DFT results

[r2SCAN] CaCu2O4 [Pmna]: mean onsite force constant of the calcium atoms = 112 N/m, mean onsite force constant of the copper atoms = 432 N/m, mean onsite force constant of the oxygen atoms = 226 N/m
[r2SCAN] Gd2Be2GeO7 [P-421m, #113]: mean onsite force constant of the gadolinium atoms = 214 N/m, mean onsite force constant of the beryllium atoms = 270 N/m, mean onsite force constant of the germanium atoms = 628 N/m, mean onsite force constant of the oxygen atoms = 256 N/m
[r2SCAN] tetragonal sodium aluminium hydride: mean onsite force constant of the sodium atoms = 29 N/m, mean onsite force constant of the aluminum atoms = 263 N/m, mean onsite force constant of the hydrogen atoms = 79 N/m
[r2SCAN] Ti8CN7 [Fm-3m, #225]: mean onsite force constant of the titanium atoms = 215 N/m, mean onsite force constant of the carbon atoms = 298 N/m, mean onsite force constant of the nitrogen atoms = 236 N/m
[r²SCAN+rVV10] palladium(IV) oxide [P63mc, #186]: mean onsite force constant of the palladium atoms = 596 N/m, mean onsite force constant of the oxygen atoms = 251 N/m
[r2SCAN] melilite-type La2Be2GeO7: mean onsite force constant of the lanthanum atoms = 206 N/m, mean onsite force constant of the beryllium atoms = 243 N/m, mean onsite force constant of the germanium atoms = 594 N/m, mean onsite force constant of the oxygen atoms = 232 N/m
[r2SCAN] hexagonal gadox [P-3m1, #164]: mean onsite force constant of the gadolinium atoms = 207 N/m, mean onsite force constant of the oxygen atoms = 156 N/m, mean onsite force constant of the sulfur atoms = 110 N/m
[r²SCAN+rVV10] Mg3BiSb [P3m1, #156]: mean onsite force constant of the magnesium atoms = 56 N/m, mean onsite force constant of the bismuth atoms = 84 N/m, mean onsite force constant of the antimony atoms = 86 N/m